Simulation summary

FeCo2Ni (P4/mmm), +1.2% biaxial strain in the (001) plane by SevenNet-0 (machine-learned potential) → mean atomic volume 10.2 Å³/atom
Pb2SnNbO6 (P4/mmm), P = 5 GPa by LDA → mean atomic volume 12.8 Å³/atom